compound, functional, Hirshfeld atomic charge of molybdenum in product 1 [e], distance between the newly bonded C and O atoms in the second product [Å], Mayer bond order between the newly bonded C and O atoms in the second product, partial atomic charge of carbon in the second product (Hirshfeld method) [e]
the gas-phase oxygen transfer MoO2Cl2 + CO → MoOCl2 + CO2, ωB97X-D3(BJ), 0.73, 1.16, 2.11, 0.35